{"formula": "ZrPtS2Se2", "case": "two-dimensional structure, in-plane strain: +0.75%, biaxial", "xc": "r²SCAN", "lowest optical phonon at the zone centre (negative if imaginary) [cm⁻¹]": 65.47}
{"formula": "C", "sg": "Fd-3m", "case": "-1% uniaxial deformation along [110]", "xc": "GGA-PBEsol", "lowest optical phonon at the zone centre (negative if imaginary) [cm⁻¹]": 1306, "mean electronic relative permittivity": 5.862, "long-wavelength refractive index (mean over directions)": 2.421, "experiment": "unstrained C (diamond, Fd-3m): electronic permittivity 5.7 (from n squared), refractive index 2.42 (visible light)"}
{"formula": "wurtzite ZnTe", "sg": "P63mc", "case": "-1% uniaxial strain along [0001]", "xc": "GGA-PBEsol", "lowest optical phonon at the zone centre (negative if imaginary) [cm⁻¹]": 37.89}
{"formula": "BaSnN3", "sg": "Pm-3m", "xc": "GGA-PBE", "lowest optical phonon at the zone centre (negative if imaginary) [cm⁻¹]": 115.5}
{"formula": "CoNiAs2", "sg": "P-3m1", "case": "-1.6% uniaxial deformation along [11-20]", "xc": "PET-MAD-S 1.6 (machine-learned potential)", "lowest optical phonon at the zone centre (negative if imaginary) [cm⁻¹]": 121.1}
{"formula": "WZrTi2Si8", "sg": "Amm2", "xc": "PET-MAD-S 1.6 (machine-learned potential)", "lowest optical phonon at the zone centre (negative if imaginary) [cm⁻¹]": 110.6}
{"formula": "CuSbI4", "sg": "P2/m", "xc": "vdW-DF2", "lowest optical phonon at the zone centre (negative if imaginary) [cm⁻¹]": 12.06}
{"formula": "SrTiN2", "sg": "P4/nmm", "case": "at 15 GPa", "xc": "GGA-PBEsol", "lowest optical phonon at the zone centre (negative if imaginary) [cm⁻¹]": 122.6}
{"formula": "Si5Ge3", "sg": "P-43m", "xc": "GGA-PBE", "lowest optical phonon at the zone centre (negative if imaginary) [cm⁻¹]": 99.40}
{"formula": "ThSb2", "sg": "P4/nmm", "case": "+0.75% biaxial strain parallel to (110)", "xc": "r²SCAN", "lowest optical phonon at the zone centre (negative if imaginary) [cm⁻¹]": 47.41}
{"formula": "wurtzite InN", "sg": "P63mc", "case": "+1.5% biaxial strain in the (0001) plane, other dimensions held", "xc": "PBE+D3", "lowest optical phonon at the zone centre (negative if imaginary) [cm⁻¹]": 84.33}
{"formula": "HfZrS3Se", "sg": "P3m1", "xc": "PBE+D3(BJ)", "lowest optical phonon at the zone centre (negative if imaginary) [cm⁻¹]": 27.38}
{"formula": "Au4Pb2P3Sb", "sg": "Cm", "xc": "PET-MAD-S 1.6 (machine-learned potential)", "lowest optical phonon at the zone centre (negative if imaginary) [cm⁻¹]": 17.81}
{"formula": "WMo2C3", "sg": "P-6m2", "case": "at 6 GPa", "xc": "PET-OMAD-S (machine-learned potential)", "lowest optical phonon at the zone centre (negative if imaginary) [cm⁻¹]": 159.2}
{"formula": "MoSeTe", "case": "two-dimensional structure, in-plane strain: +1.5%, biaxial", "xc": "Stillinger-Weber (force field)", "lowest optical phonon at the zone centre (negative if imaginary) [cm⁻¹]": 136.4}
{"formula": "VWN2", "sg": "P-3m1", "xc": "MACE-MPA-0 (machine-learned potential)", "lowest optical phonon at the zone centre (negative if imaginary) [cm⁻¹]": 124.3}
{"formula": "SbF3", "sg": "Fm-3m", "xc": "GGA-PBE", "lowest optical phonon at the zone centre (negative if imaginary) [cm⁻¹]": -207.4}
{"formula": "TaP", "sg": "P-6m2", "xc": "GGA-PBE", "lowest optical phonon at the zone centre (negative if imaginary) [cm⁻¹]": 334.1}
{"formula": "Ba3In2O3S3", "sg": "Imm2", "xc": "MACE-MPA-0 (machine-learned potential)", "lowest optical phonon at the zone centre (negative if imaginary) [cm⁻¹]": -113.8}
{"formula": "Hg3S2Te", "sg": "P3m1", "xc": "r²SCAN", "lowest optical phonon at the zone centre (negative if imaginary) [cm⁻¹]": 10.68}
{"formula": "VCoSi", "sg": "F-43m", "xc": "GGA-PBE", "lowest optical phonon at the zone centre (negative if imaginary) [cm⁻¹]": 296.7}
{"formula": "SnPbO3", "sg": "Amm2", "xc": "DFT-LDA", "lowest optical phonon at the zone centre (negative if imaginary) [cm⁻¹]": -54.22}
{"formula": "rock-salt ZrN", "sg": "Fm-3m", "case": "+0.75% uniaxial deformation along [001]", "xc": "GGA-PBEsol", "lowest optical phonon at the zone centre (negative if imaginary) [cm⁻¹]": 479.6}
{"formula": "Ru3Rh", "sg": "Pm-3m", "case": "+2% biaxial strain parallel to (110)", "xc": "PET-MAD-S 1.6 (machine-learned potential)", "lowest optical phonon at the zone centre (negative if imaginary) [cm⁻¹]": 76.52}
{"formula": "K2Al2SSe3", "sg": "P3m1", "xc": "PET-OMAD-S+D3(BJ) (machine-learned potential)", "lowest optical phonon at the zone centre (negative if imaginary) [cm⁻¹]": -51.78}
{"formula": "Ga3Al3NAs5", "sg": "Pmm2", "xc": "MACE-MPA-0 (machine-learned potential)", "lowest optical phonon at the zone centre (negative if imaginary) [cm⁻¹]": 49.52}
{"formula": "InAlO3", "sg": "R-3c", "xc": "GGA-PBEsol", "lowest optical phonon at the zone centre (negative if imaginary) [cm⁻¹]": -139.0}
{"formula": "CuAu-ordered Ga2SbAs", "sg": "P-4m2", "xc": "DFT-LDA", "lowest optical phonon at the zone centre (negative if imaginary) [cm⁻¹]": 61.52}
{"formula": "Hg3SSe2", "sg": "I-4m2", "case": "using the Cd3SSe2 cell parameters", "xc": "GGA-PBE", "lowest optical phonon at the zone centre (negative if imaginary) [cm⁻¹]": 17.19}
{"formula": "SnSi2Ge3", "sg": "P3m1", "case": "uniaxial ε_[0001] = +1%, ε_⊥ = 0", "xc": "GFN1-xTB (tight binding)", "lowest optical phonon at the zone centre (negative if imaginary) [cm⁻¹]": 39.89}
{"formula": "MgNiO2", "sg": "R-3m", "xc": "GGA-PBEsol", "lowest optical phonon at the zone centre (negative if imaginary) [cm⁻¹]": 234.9}
{"formula": "Pd2Ni2SiGe3", "sg": "Pm", "xc": "MACE-MPA-0 (machine-learned potential)", "lowest optical phonon at the zone centre (negative if imaginary) [cm⁻¹]": 88.72}